{"compound": "Pb4S3Te", "space_group": "Amm2", "method": "LDA", "remark": "doubtful", "heat of formation [eV/atom]": -0.54}
{"compound": "VCo3Ga2", "space_group": "P4/mmm", "method": "SOGGA", "heat of formation [eV/atom]": -0.32}
{"compound": "Hf3TaN", "space_group": "Pm-3m", "method": "SOGGA", "heat of formation [eV/atom]": -0.78}
{"compound": "W2Mo2Te5Se3", "space_group": "Pm", "method": "SOGGA", "remark": "doubtful: it includes the strain energy of another functional's geometry", "heat of formation [eV/atom]": -0.34}
{"compound": "Ti5Mo", "space_group": "P-1", "method": "OFR2", "heat of formation [eV/atom]": -0.02}
{"compound": "Sr2YS3", "space_group": "P-3m1", "method": "OFR2", "remark": "doubtful: it includes the strain energy of another functional's geometry", "heat of formation [eV/atom]": -2.25}
{"compound": "In3Ga2P3As2", "space_group": "Imm2", "method": "r2SCAN", "heat of formation [eV/atom]": -0.40}
{"compound": "NiCoGe2Si2", "space_group": "R3m", "method": "HSE06", "heat of formation [eV/atom]": -0.21}
{"compound": "Ca2Rh3Co2B4", "space_group": "Fmmm", "method": "SevenNet-0 (machine-learned potential)", "heat of formation [eV/atom]": -0.55}
{"compound": "CaMg2NP", "space_group": "P4/mmm", "method": "r2SCAN", "heat of formation [eV/atom]": -0.98}
{"compound": "In3Al4P4Bi3", "space_group": "R3m", "method": "LDA", "heat of formation [eV/atom]": -0.15}
{"compound": "Mg3TaN3", "space_group": "Cmcm", "method": "MACE-MPA-0 (machine-learned potential)", "heat of formation [eV/atom]": -0.83}